Compound	System	Functional	Remark	Result
unsupported (112) nanosheet comprising 7 cationic layers of t-HfO₂ (P42/nmc)	clean slab, indexed to a 3.6 × 3.6 × 5.2 Å bulk cell	HSE06 on r2SCAN+rVV10 geometries	not checked against measurements; the film left that phase as it relaxed, and what it became depends on the search; the k-mesh can miss a band edge	ionisation energy I measured to the upper of the slab's two vacuum levels 7.41 eV; ionization potential (IP) at the face with the lower vacuum level 7.23 eV; EA (higher-vacuum-level surface) 2.04 eV; electron affinity χ at the face with the lower vacuum level 1.85 eV; calculated bandgap energy (counting any surface states) 5.4 eV
freestanding (110)-oriented Hf₀.₅Zr₀.₅O₂ thin film 6 cation layers thick, cut from the ferroelectric orthorhombic Pca2_1 phase	P ∥ c, alternating Hf/Zr planes, unpassivated	r2SCAN+rVV10	not checked against measurements; the k-mesh can miss a band edge	energy from the valence band maximum to the vacuum level (average of both surfaces) 5.88 eV; χ (mean of both faces) 1.83 eV; calculated bandgap energy (counting any surface states) 4.0 eV